Computed values

| Compound | Symmetry | Case | lab value | Method | Remark | Result |
|---|---|---|---|---|---|---|
| Ag3O | P-31m | - | - | DFT-r2SCAN | - | minimum over directions of the phonon-limited resistivity ρ at 300 K (r2SCAN, with SOC correction if any) 42.53 μΩ cm |
| antiperovskite CuCo3N | - | - | - | r2SCAN+DMFT at 600 K with a fixed double counting | - | relative resistivity variation (assumed scattering rate 1/τ → 0.1/τ) 37 %; κel (DMFT, PM phase, T = 600 K) 20.6 W/m·K |
| Sc4SbTe3 | P63/mmc | - | - | r2SCAN+D4, from the optical spectrum | - | plasma frequency ωp of the free electrons 2.72 eV |
| garnet-type Sc2Sr3Ge3O12 | - | - | - | DFT-r2SCAN | - | net spin moment 0.0 μB/atom |
| Bi3Pr4 | I-43d | - | - | r2SCAN+rVV10 | 4f moments left out | net spin moment 0.3 μB/atom |
| ZnHg3S4 | I-42m | - | - | r2SCAN+rVV10 | - | bulk modulus B0 66 GPa |
| potassium nickel(IV) periodate | P312 | - | - | Boltzmann equation in r2SCAN+U | - | proportion of κ_lat due to intermode phonon tunnelling at 300 K (Boltzmann transport, r²SCAN+U) 1.50 %; κ_lat anisotropy ratio (max/min) at 300 K from BTE calculations using r2SCAN with a Hubbard U correction 8.21; smallest principal value of the lattice thermal conductivity tensor at 300 K from the Boltzmann transport equation with r²SCAN+U 1.57 W/m·K; average frequency-normalised phonon broadening at 300 K from r2SCAN+U Boltzmann transport calculations 0.96 %; average lattice thermal conductivity at 300 K from the Boltzmann transport equation with r2SCAN+U 9.13 W/m·K; r2SCAN+U direction-averaged lattice thermal conductivity κL for 50 nm grains at 300 K 5.5 W/m·K |
| zirconium(IV) silicate | I41/amd | temperature: 300 | thermal conductivity 0.0401 W/(cm K) (zircon, single crystal, in the basal plane, 318.7 K, natural crystal with some impurity) | DFT-r2SCAN | - | lattice thermal conductivity along the most conductive direction at 300 K (BTE, r2SCAN) 24.16 W/m·K; Tr(κL)/3 of the isotopically pure material at 300 K (BTE, r2SCAN functional) 21.93 W/m·K; 4ph scattering rate Γ_4ph normalised by the total rate for heat-carrying modes at 300 K (BTE with r2SCAN force constants) 3.7 %; Λ50 at 300 K (phonon BTE, r2SCAN) 54.3 nm; r2SCAN-BTE κl ∥ a at 300 K 20.19 W/m·K; b-axis lattice thermal conductivity at 300 K from the Boltzmann transport equation with r2SCAN 20.19 W/m·K |
| Sc2SiS | R-3m | temperature: 300, grain: 20 | - | Boltzmann equation in r2SCAN | without scattering by electrons; metallic, and in good metals electrons carry most of the heat; the lattice part leaves out scattering by electrons, so may be too high | average κL at 300 K (BTE, r2SCAN) 15.81 W/m·K; lattice thermal conductivity along the least conductive direction at 300 K (BTE, r2SCAN) 15.62 W/m·K; lattice thermal conductivity anisotropy ratio κ_max/κ_min at 300 K (BTE, r2SCAN) 1.04; direction-averaged κL (r2SCAN, 300 K, 20 nm grains) 7.03 W/m·K |
| NdGeSi | Imma | - | - | DFT-r2SCAN | - | cell volume per atom 22 Å3/atom |
| IrSr4O6 | R-3c | - | - | DFT-r2SCAN | the magnetic order is undecided | largest atomic magnetic moment 0.47 μ_B; spontaneous magnetization 0.07 T; magnetic energy difference ΔE = E_other − EFM (lowest-energy other order) 0.0 meV per magnetic atom |
| SnGe2O6 | C2/c | - | - | r2SCAN's bands fitted to HSE06's (with spin-orbit coupling) | - | energy gap Eg of the band structure used, at the HSE06+SOC level 4.29 eV |
| Cu2BaGeS4 | P3121 | - | - | DFT-HSE06 | - | enthalpy of formation -1.0 eV per atom |
| Mg2GeO4 | Fd-3m | temperature: 300 | - | DFT-HSE06 | - | phonon thermal conductivity in the direction of highest conductivity at 300 K from HSE06 Boltzmann transport calculations 31.18 W/m·K; HSE06-BTE average κ_lat at 300 K with no isotope scattering 32.39 W/m·K; HSE06-BTE ratio of four-phonon to total scattering for heat-conducting modes at T = 300 K 2.6 %; phonon MFP at 50% of cumulative κL at 300 K from the HSE06 Boltzmann transport equation 110.5 nm; lattice thermal conductivity along the a axis at 300 K from the Boltzmann transport equation with HSE06 31.18 W/m·K; lattice thermal conductivity along the b axis at 300 K from the Boltzmann transport equation with HSE06 31.18 W/m·K |
| Co2Si-type distrontium germanide | - | - | - | r2SCAN+rVV10 | - | shear modulus 19 GPa; elastic modulus 47 GPa |
| Ag2BeSnSe4 | I-42m | - | - | HSE06 with spin-orbit coupling where it matters, at 300 K | - | conduction-band DOS effective mass from HSE06 0.14 m₀ |